We ran HSE06 on r2SCAN geometries on an O atom (bonded to 2 In and 1 Ga; 3.34 Å from the defect) at an O vacancy holding one H (charge -1; as H on metal; the missing O was bonded to 3 In and 1 Ga; nearest metals Ga at 2.0 Å, Ga at 2.2 Å, In at 2.3 Å, In at 2.3 Å and In at 2.9 Å) in amorphous InGaZnO4 (remark: such values missed their lab check; a learned potential made the glass; metals trap two of the electrons, and in HSE06 such forms are almost never as stable as charge +1; includes a lasting rearrangement of the glass) and found that its ¹⁷O NMR quadrupolar coupling parameter C_Q is 4.32 MHz.